Calculated properties

LiPb2ReO6 (space group Fm-3m)
functional: MACE-MPA-0 (machine-learned potential)
formation energy from the elements: -1.60 eV per atom

Ag4In7Sn (space group P-43m)
functional: DFT (PBE)
formation energy from the elements: -0.03 eV per atom

Cu2NiAg (space group F-43m)
functional: DFT (PBE)
DOS near EF (about ±0.2 eV): 0.468 states/eV per atom
average Fermi velocity: 5.705 10⁵ m/s

La2ScAlO6 (space group I4/m)
functional: DFT (r2SCAN)
hole conductivity effective mass (directional harmonic mean): 1.092 m_0

HfGeTiO6 (space group P3m1)
functional: MACE-MPA-0 (machine-learned potential)
mean atomic volume: 9.8 Å³ per atom

Zn2SeTe (space group P3m1), +1% biaxial strain in the (10-10) plane
functional: DFT (PBE)
computed band gap: 0.35 eV
experimental value: unstrained ZnSe0.5Te0.5 (alloy, F-43m): band gap = 2.3 eV

ZrWMo2Se2Te6 (space group Pm), at 4 GPa
functional: rev-vdW-DF2
unit cell dimension a: 6.081 angstrom
unit-cell parameter b: 3.416 angstrom
c-axis length: 13.38 angstrom
density: 8.307 g/cm3
mean NN distance: 2.654 angstrom
shortest bond length from W to its first coordination sphere: 2.557 angstrom

Ni2NH (space group P-4m2), at 16 GPa
functional: DFT (PBEsol)
average Fermi velocity: 1.858 10⁵ m/s